Simulation summary

At the r2SCAN+U level, La2Ni2O5 (C2/c) shows a compression modulus of 136 GPa.

According to r2SCAN meta-GGA, Ti5PbC4 (P63/mmc) has a compression modulus of 187 GPa.